First-principles data

orthorhombic Ta<sub>2</sub>PbO<sub>6</sub> in No. 62, +1.6% uniaxial strain along [001] by DFT-PBEsol => maximum first-shell bond length around lead 2.769 Å, mean lateral strain ε<sub>lat</sub> -0.523 %